A (110)-oriented slab of Al2Ca4N (~8 Å thick, indexed on the ordered crystal's axes, outermost Ca replaced by Ba) was studied in MGGAC, where its DOS within ~0.2 eV of EF equals 0.350 states/eV per atom.
Within DFT-LDA, Al3CoRh2 (space group No. 123) is found to have a theoretical energy gap of 0.0 eV.
Within WC, a (110)-oriented slab of MoNb (about 9 Å thick, with tungsten in place of the outermost niobium) (remark: doubtful) is found to have a DOS within ~0.2 eV of EF of 0.669 states/eV per atom.
Within hybrid DFT (HSE06), Sb substituting for Te (next to 3 Cd and 1 Mg) in MgCd3S3Te (space group Cm) (1 in 4) (remark: doubtful: it includes the strain energy of another functional's geometry) is found to have a substitution energy E_sub of 1.9 eV.
Within DFT-LDA, the (100) Pb3SeTe2 surface (space group No. 59) (4.5-Å-thick slab) is found to have an electron affinity χ of 3.6 eV.
Within DFT (r2SCAN), a neutral Ge_Zn center (5-fold site) in Zn3PtSr2Ge4 (space group No. 115) (30-atom supercell, referenced to the pure elements) is found to have an energy of formation of 0.5 eV.
Within hybrid DFT (HSE06), the (10-10) InRuLa3 surface (space group No. 194) (6.5-Å-thick slab) is found to have a theoretical energy gap of 0.0 eV.
In2Al3AgSe8 (space group No. 81) was studied in SCAN (remark: doubtful: it includes the strain energy of another functional's geometry), where its ΔH_mix relative to AgIn5Se8 (P-42m) and AgAl5Se8 (P-42m) equals -3.299 meV/atom.
Sn2Si5C2Ge5 (space group No. 1) was studied in DFT (r2SCAN), where its a-axis lattice constant equals 3.759 Å, its unit-cell edge length b equals 6.591 Å and its cell length c equals 11.36 Å.
NbYSi (space group No. 139) was studied in PET-OMat-S (machine-learned potential), where its C44 equals 59.76 GPa and its Poisson's ratio (Voigt–Reuss–Hill average) equals 0.301.
Within DFT (r2SCAN), Ag2SiSTe2 (space group No. 36) is found to have an orientationally averaged effective hole mass (harmonic average) of 0.686 m0 and a median optical transition energy E_med of 3.994 eV.
Within vdW-DF2, the (110) MoW5 surface (space group No. 12) (12.0-Å-thick slab) is found to have a workfunction of 4.5 eV.